With GGA-PBEsol, we obtain for the band of the Mo-N stretch of N bonded to two C and Mo (3 modes per cell) at the reacting site after the step O-H* + Mo(NMe2)4 → O-Mo(NMe2)3* + HNMe2 on (101) surface of α-cristobalite SiO₂ with 4.9 Q³ silanols/nm² (cell area 1.6 nm²) (remark: the product may have lower forms) a mean internuclear distance r of the bonds taking part in the stretch of 1.935 Å.